Calculated properties

When an In atom (with a share of the trapped electrons; neighbours O at 2.04, 2.15, 2.28 and 2.29 Å; nearest metal In at 2.78 Å; 2.05 Å from the defect) at an O vacancy holding one H (charge -1; as H on metal; the missing O was bonded to 3 In and 1 Zn; nearest metals In at 2.0 Å, In at 2.1 Å, Zn at 2.3 Å, In at 2.5 Å and Zn at 3.3 Å) in amorphous InGaZnO_x (In/Ga/Zn molar ratio 2/1/1) is calculated with LAK on r2SCAN geometries (remark: such values missed their lab check, which had only other elements; a learned potential made the glass; it may ionize in a larger cell; metals trap two of the electrons, and in HSE06 such forms are almost never as stable as charge +1; includes a lasting rearrangement of the glass; the sign means little, as η is near 1), the ¹¹⁵In NQCC (C_Q) is -304 MHz and the EFG asymmetry parameter η is 0.97.
When an In atom (neighbours O at 2.17, 2.20, 2.23, 2.27, 2.30 and 2.39 Å; H at 1.97 Å; nearest metal In at 3.28 Å; 1.97 Å from the defect) at an O vacancy holding two H (charge 0; as two H on metals; the missing O was bonded to 3 In; nearest metals In at 1.9 Å, In at 2.1 Å, In at 2.1 Å, In at 3.7 Å and In at 3.7 Å) in amorphous In-Ga oxide (In:Ga = 3:1) is calculated with LAK on r2SCAN geometries (remark: such values missed their lab check, which had only other elements; a learned potential made the glass), the ¹¹⁵In NQCC (C_Q) is 76 MHz and the EFG asymmetry parameter η is 0.89.
When an In atom (bonded to 5 O; 3.76 Å from the defect) at an O vacancy holding two H (charge 0; as two H on metals; the missing O was bonded to 4 In; nearest metals In at 2.1 Å, In at 2.1 Å, In at 2.3 Å, In at 2.5 Å and In at 3.5 Å) in amorphous indium zinc oxide with an atomic In:Zn ratio of 1:1 is calculated with r²SCAN (remark: such values missed their lab check, which had only other elements; a learned potential made the glass; includes a lasting rearrangement of the glass), the ¹¹⁵In NQCC (C_Q) is -395 MHz and the EFG asymmetry parameter η is 0.71.
We ran r2SCAN with semicore states on an In atom (bonded to 6 O at 2.10 to 2.39 Å) in amorphous InGaZnO4 (defect-free, quenched sample 2) (remark: such values missed their lab check, which had only other elements; a learned potential made the glass) and found that its ¹¹⁵In NQCC (C_Q) is -169 MHz.
When an In atom (bonded to 6 O at 2.05 to 2.26 Å) in amorphous InGaZnO_x (In/Ga/Zn molar ratio 4/1/1) (defect-free, quenched sample 3) is calculated with HSE06 on r2SCAN geometries (remark: such values missed their lab check, which had only other elements; a learned potential made the glass), the ¹¹⁵In NQCC (C_Q) is -131 MHz.
When an In atom (bonded to 5 O; to 6 O without the defect; 2.06 Å from the defect) at an O vacancy (charge +2; the missing O was bonded to 3 In; nearest metals In at 2.1 Å, In at 2.1 Å, In at 2.3 Å, In at 3.5 Å and In at 3.6 Å) in In2O3 in the amorphous phase is calculated with LAK on r2SCAN geometries (remark: such values missed their lab check, which had only other elements; a learned potential made the glass; includes a lasting rearrangement of the glass), the ¹¹⁵In NQCC (C_Q) is 219 MHz.
We ran r²SCAN on an In atom (bonded to 6 O; 2.72 Å from the defect) at interstitial H (charge +1; as a hydroxyl; nearest metals Ga at 2.4 Å, Zn at 2.7 Å, In at 2.7 Å, Ga at 2.8 Å and In at 3.0 Å) in amorphous In-Ga-Zn oxide (In:Ga:Zn = 1:2:1) (remark: such values missed their lab check, which had only other elements; a learned potential made the glass) and found that its ¹¹⁵In NQCC (C_Q) is 234 MHz and its EFG asymmetry parameter η is 0.35.
When an In atom (bonded to 5 O at 2.05 to 2.20 Å) in amorphous In-Ga-Zn oxide (In:Ga:Zn = 3:1:1) (defect-free, quenched sample 2) is calculated with r2SCAN with semicore states (remark: such values missed their lab check, which had only other elements; a learned potential made the glass), the ¹¹⁵In NQCC (C_Q) is -172 MHz.
We ran HSE06 on r2SCAN geometries on an In atom (bonded to 6 O at 2.12 to 2.26 Å) in amorphous InGaZnO_x (In/Ga/Zn molar ratio 5/1/6) (defect-free, quenched sample 4) (remark: such values missed their lab check, which had only other elements; a learned potential made the glass) and found that its ¹¹⁵In NQCC (C_Q) is -177 MHz.
We ran HSE06 on r2SCAN geometries on an In atom (bonded to 4 O; 3.06 Å from the defect) at an O vacancy (charge 0; the missing O was bonded to 3 In; nearest metals In at 1.8 Å, In at 2.3 Å, In at 2.3 Å, In at 3.1 Å and In at 3.6 Å) in amorphous InGaZnO_x (In/Ga/Zn molar ratio 10/1/1) (remark: such values missed their lab check, which had only other elements; a learned potential made the glass; it may ionize in a larger cell) and found that its ¹¹⁵In NQCC (C_Q) is 197 MHz.
We ran HSE06 on r2SCAN geometries on an In atom (with a share of the trapped electrons; neighbours O at 2.11, 2.18, 2.21 and 2.38 Å; nearest metal Ga at 2.76 Å; 3.03 Å from the defect) at interstitial H (charge -1; as a hydroxyl; nearest metals Zn at 2.7 Å, Ga at 2.7 Å, Zn at 2.7 Å, In at 2.8 Å and In at 3.0 Å) in amorphous In-Ga-Zn oxide (In:Ga:Zn = 4:2:3) (remark: such values missed their lab check, which had only other elements; a learned potential made the glass; metals trap two of the electrons, and in HSE06 such forms are almost never as stable as charge +1; includes a lasting rearrangement of the glass; the sign means little, as η is near 1) and found that its ¹¹⁵In NQCC (C_Q) is -222 MHz and its EFG asymmetry parameter η is 0.98.
We ran r2SCAN with semicore states on an In atom (bonded to 5 O at 2.09 to 2.18 Å) (the higher in coupling of 2 such) in amorphous InGaZnO_x (In/Ga/Zn molar ratio 2/1/2) (defect-free, quenched sample 3) (remark: such values missed their lab check, which had only other elements; a learned potential made the glass) and found that its ¹¹⁵In NQCC (C_Q) is 318 MHz.